Calculated properties

Zn2CdTe3 (C222_1), (100)-plane biaxial strain: +1.5% by DFT-r2SCAN => electron effective mass m* 0.10 m_e
GeSi3O8 (Pmmm), +0.8% biaxial strain in the (001) plane by DFT-PBEsol => electron effective mass m* 0.40 m_e